## Pd2CuZn [Fm-3m], without spin polarization
r2SCAN meta-GGA results
density: 10.51 g/cm³
cohesive energy: 3.81 eV/atom
states at Fermi level: 0.16 per eV per atom

## SmAg4In2 [I4/mmm]
r2SCAN meta-GGA results
volume: 21 Å³/atom